Task: estimate the TASK on r2SCAN+rVV10 geometries result for a shorted capacitor of wurtzite Al0.86B0.14N (0001) between Ta-ended TaN(111) electrodes (8 cation planes thick, ordered alloy with zigzag chains of the rarer cation, rock-salt TaN strained to fit the film, single domain) (remark: not checked against measurements; an interface reacted).
Answer: E⊥ in the film (normal to the film plane, negative if opposing P) 0.5 MV/cm

Q: What does harmonic transition-state theory on RPBE//rev-vdW-DF2 give for the reaction MoHCp(CO)3* + O* → MoHCp(CO)2* + CO2* on Mo(110) precovered with 11.4 O per nm² (1.75 nm² cell) (remark: a bond is so stretched that an adsorbate may be little more than its pieces; it may split as it lands; the layer rearranges into a lower form than its reference; the layer has a lower arrangement that the search missed; the barrier may be far too high, as the path may not begin at the reactant's lowest pose; the layer rearranges into a higher form than its reference, and a lower one may exist; may be too fast, as any rise to the separated fragments isn't counted)?
A: The log10 of the forward reaction rate per site in s⁻¹ at unit coverages and 200 °C is -16.7, the log10 of the forward reaction rate per site in s⁻¹ at unit coverages and 300 °C is -11.5 and the log10 of the forward reaction rate per site in s⁻¹ at unit coverages and 400 °C is -7.8.

Task: estimate the r2SCAN result for an O atom (bonded to 2 In and 1 Ga; 3.30 Å from the defect) at an O vacancy holding two H (charge 0; as two H on metals; the missing O was bonded to 1 In, 1 Ga and 1 Zn; nearest metals Ga at 1.8 Å, Zn at 1.9 Å, In at 2.2 Å, Ga at 3.2 Å and Ga at 3.5 Å) in amorphous In-Ga-Zn oxide (In:Ga:Zn = 3:2:1) (remark: such values missed their lab check; a learned potential made the glass; the sign means little, as η is near 1).
Answer: oxygen-17 quadrupolar coupling C_Q -4.18 MHz and electric field gradient asymmetry parameter 0.90

Task: estimate the B3LYP-D4/C-PCM with no outer waters result for [Ti(C6H6O7)(OH)(H2O)2] in water (distorted octahedral, doublet, ligand bound by 1 alcohol OH and 2 carboxyl O, protonated at carboxyl O and coordinated alcohol O; ligand, in any protonation state: citrate).
Answer: highest ν_harm 3824 cm^-1

Q: What does RPBE at r2SCAN's lattice give for Al on Sc's site next to N on O's site in cubic Sc2O3 [Ia-3] (charge +4, C1 symmetry, local vibrational mode: the 3rd highest of 6 found about its light atoms) (remark: its lab check passed, but had no case like this)?
A: The harm. freq. is 813 cm^-1.

Q: What does G0W0@ωB97X-D3(BJ)//ωB97X-D3(BJ) give for gaseous Mo(vtms)(CO)4 (name: tetracarbonyl(vinyltrimethylsilane)molybdenum) (remark: not checked against measurements; a structure keeps a stray imaginary mode)?
A: The ionization energy of occupied level 13, counted from the highest, degenerate levels grouped is 15.4 eV, the ionization energy of occupied level 14, counted from the highest, degenerate levels grouped is 15.6 eV, the ionization energy of occupied level 15, counted from the highest, degenerate levels grouped is 16.7 eV, the ionization energy of occupied level 16, counted from the highest, degenerate levels grouped is 17.8 eV, the ionization energy of occupied level 17, counted from the highest, degenerate levels grouped is 18.3 eV and the ionization energy of occupied level 18, counted from the highest, degenerate levels grouped is 18.7 eV.

Task: estimate the LDA on PBEsol geometries result for randomly placed Ge atoms on Al sites in Al [Fm-3m] (5.8 per 100 lattice sites).
Answer: Fermi-level DOS per atom 0.41 states/(eV atom)

Task: estimate the r2SCAN on HSE06 geometries result for a ruthenium dopant on a silicon site (Ru(Si)) in 3C-silicon carbide (3C polytype, charge +1, spin 1/2, about D2d symmetry, nucleus: Si with 4 C at 1.88 to 1.89 Å, 6.17 Å from the atom with the most spin, mean of 4 alike) (remark: the isotropic part lacks core polarization).
Answer: ²⁹Si isotropic hf coupling (Axx + Ayy + Azz)/3 -1.95 MHz and A_dip(²⁹Si) (A∥ = A_iso + 2A_dip) -0.42 MHz

Task: estimate the transition-state theory on RPBE with PBEsol's prefactor result for a single W adatom on the Ru(0001) surface whose outermost layer is one-quarter Ag (remark: not checked against measurements; the added element's arrangement is assumed).
Answer: hopping rate per path in the easiest direction at 25 °C 1.9e-26 s⁻¹, hopping rate per path in the easiest direction at 100 °C 8.9e-19 s⁻¹, hopping rate per path in the easiest direction at 250 °C 4.9e-10 s⁻¹ and hopping rate per path in the easiest direction at 400 °C 3.4e-05 s⁻¹

Task: estimate the PBEsol on HSE06 geometries result for a tungsten dopant on an indium site (W(In)) in monoclinic IGZO (InGaZnO4) [P2/m] (Ga and Zn ordered in rows, charge +2, spin 1/2, on the In site with 6 O at a mean 2.19 Å, about Ci symmetry, nucleus: In with 6 O at 2.13 to 2.30 Å, 3.34 Å from the atom with the most spin, mean of 2 alike) (remark: sensitive to the k-mesh; the isotropic part lacks core polarization).
Answer: isotropic part of the ¹¹⁵In hyperfine interaction 156 MHz and ¹¹⁵In anisotropic HF coupling A_aniso (A∥ = A_iso + 2A_aniso) 1.15 MHz

Task: estimate the transition-state theory on r2SCAN+rVV10 result for a single cobalt adatom at the B-type step edge, with its triangular microfacet, on iridium (111) (remark: this method missed its lab check on barriers).
Answer: terrace hopping rate per path at 25 °C 7.8e+08 s⁻¹, terrace hopping rate per path at 100 °C 3.9e+09 s⁻¹, terrace hopping rate per path at 250 °C 2.4e+10 s⁻¹ and terrace hopping rate per path at 400 °C 6.5e+10 s⁻¹

Q: What does ωB97M-V/SMD//B3LYP-D4 give for the aqueous Sn(OH)3-OSn(OH)3 + F⁻ reaction (Sn–O cleavage, SnO2 cluster model) (with 6 extra explicit water molecules and 1 M etchant, route where the new group first attaches to the metal) (remark: this method missed its lab check; no saddle was found, so a constrained structure stands in for it; includes the metal's uptake of water; the metal may hold too few waters; forms with a further bridge, which can be much lower, were left out)?
A: The Gibbs free energy change ΔG on going from the separated reactants to the second TS (Sn–O scission) at 25 °C is -97.0 kJ mol⁻¹.

Task: estimate the PBEsol on HSE06 geometries result for Ga on Al's site next to a vacancy of Al in alpha-Al2O3 [R-3c] (charge -2, spin 1/2, about C1 symmetry, nucleus: Al with 6 O at 1.83 to 2.00 Å, 2.0 Å from the atom with the most spin).
Answer: ²⁷Al CQ 3.83 MHz and N↑ − N↓ in the atom's Voronoi cell -0.004 electrons

Task: estimate the rev-vdW-DF2//r2SCAN+rVV10 result for the ligand transfer F* + TiCl4 → Cl* + TiFCl3, which hands Cl to a top Ga atom (originally bonded to 3 F and 2 O) on fluorinated β-Ga2O3(010) with 11.6 F/nm² (1.37 nm² surface cell) (remark: r2SCAN+rVV10 missed its lab check on barriers; a higher saddle may lie on the way; a lower path may exist; a more strongly bound state lies off this path; the saddle may be that of another motion; the surface is metastable, as it has a lower form).
Answer: overall activation energy with desorption included, taken as the largest climb from any state to a later one 0.88 eV

Q: What does RPBE on r2SCAN geometries give for vacancy-assisted zirconium migration in tetragonal Ru2Al3 [I4/mmm] (begun from Zr on an Ru site and an Ru vacancy, lowest pair configuration with Zr relocated to an Al site) (remark: the same calculation in r2SCAN missed its lab check)?
A: The diffusion activation energy at constant vacancy concentration is 2.57 eV.

Task: estimate the HSE06 result for an antimony dopant on an indium site (Sb(In)) in cubic InAl3P4 [P-43m] (ordered alloy) (remark: a charge may not be stable; the host's gap may be too narrow).
Answer: acceptor level (0/-1) above Ev 2.32 eV and acceptor level (0/-1) below Ec 0.08 eV

Task: estimate the r2SCAN+rVV10 on r2SCAN geometries result for one Au interstitial in FSG (SiOF) with 7% F (most stable site in each amorphous cell, cell-averaged) (remark: not checked against measurements; the glass is a bond-switching model).
Answer: donor level (+1/0) above Ev 3.26 eV and acceptor level (0/-1) above Ev 3.94 eV

Q: What does ωB97M-V//ωB97X-D3(BJ) give for the gas-phase dissociative electron attachment e⁻ + YCp2(SiH3) → YCp2 + SiH3⁻ (remark: not checked against measurements)?
A: The 0 K thermochemical limit for the reaction is 1.47 eV.

Q: What does r2SCAN+rVV10 give for polar orthorhombic (Pca21) Hf0.75Zr0.25O2 with Sc on 12.5% of the cation sites and compensating vacancies on 3.12% of the O sites (stress-free, one quasi-random Hf21Zr7Sc4O62 cell, uniform polarization reversal with oxygen crossing the cation planes, through Pbcm) (remark: not checked against measurements)?
A: The energy barrier for polarization reversal is 185.9 meV per formula unit, the E_reversed − E_initial (dopants fixed in place) is 14.8 meV per formula unit and the switched charge density along c divided by two (Ps) is 72.9 μC/cm2.

Q: What does DD-r2SCAN give for Ge on Si's site next to interstitial H in beta-Si3N4 [P63/m] (net spin 1 μB at charge -2 and 0 μB at charge -3, in a metastable form at charge -3) (remark: it has rearranged away from the named sites; one charge is never the lowest (negative U); the pair isn't bound at some charges)?
A: The offset ΔQ of the potential energy curve minima for charge states -2 and -3 is 2.13 amu^½ Å and the ΔR_max between charge states -2 and -3 is 0.20 angstrom.

Q: What does LAK on r2SCAN geometries give for a Zn atom (bonded to 4 O and 1 H; to 4 O without the defect; 2.20 Å from the defect) at interstitial H (charge -1; as H on metal; nearest metals Zn at 1.6 Å, Zn at 2.2 Å, Zn at 2.4 Å, Zn at 2.8 Å and Ga at 2.8 Å) in amorphous oxide of Ga and Zn in the atomic ratio 1:1 (remark: such values missed their lab check; a learned potential made the glass; usually not the lowest form at this charge; includes a lasting rearrangement of the glass)?
A: The zinc-67 quadrupolar coupling C_Q is -34.8 MHz.

Q: What does HSE06 give for an iron dopant on a lanthanum site (Fe(La)) in A-type lanthanum oxide (charge +2, spin 7/2, about Cs symmetry, nucleus: O with 1 Fe at 1.91 Å and 3 La at 2.48 to 2.62 Å, 1.91 Å from the atom with the most spin, mean of 2 alike)?
A: The ¹⁷O principal hyperfine coupling constant (smallest in magnitude) is -5.85 MHz, the ¹⁷O A-tensor eigenvalue of intermediate magnitude is -6.45 MHz, the ¹⁷O A-tensor eigenvalue of largest magnitude is -9.00 MHz and the core contribution to the ¹⁷O Fermi contact term is 3.71 MHz.

Q: What does DD-PBE0 + transition-state theory with r2SCAN prefactors give for interstitial H in amorphous Sn-Zn oxide (Sn:Zn = 1:2) (154-atom sample no. 4) (remark: a learned potential made the glass; the activation energy is too high, to judge by measurements on In-Ga-Zn oxides)?
A: The activation energy of diffusion for the defect in the +1 charge state, 100–400 °C is 0.99 eV and the log10 of the diffusion pre-exponential factor D0 in cm²/s, charge state +1, 100 to 400 °C is -2.3.

Task: estimate the r2SCAN-D4//ωB97X-D3(BJ) result for the gas-phase dissociation PtCpMe3 → PtMe3 + Cp (remark: not checked against measurements).
Answer: bond dissociation energy at 0 K 3.00 eV